Simulation summary

r2SCAN+rVV10 run on RbTl3(TeO3)2 [P21] finished: net magnetization = 0.00 μ_B/atom
r2SCAN meta-GGA run on GaAlN2 [Pna21] finished: mass per unit volume = 4.76 g/cc, signed distance to the hull of all other phases (positive above) = 2 meV/atom, cohesive energy (E_coh) = 5.14 eV/atom
r2SCAN+rVV10 run on Zr4TiTe4 [I4/m] finished: net magnetization = 0.00 μ_B/atom
r2SCAN+rVV10 run on Sr3In2As4 [C2/c] finished: V/N = 28.9 Å³ per atom